{"formula": "3R-TaS₂", "case": "isolated sheet, 2L", "xc": "LDA", "DOS within ~0.2 eV of E_F [states/eV per atom]": 0.742}
{"formula": "delta-Ni₂Al₃", "xc": "MACE-MPA-0 (machine-learned potential)", "volume [A^3/atom]": 14}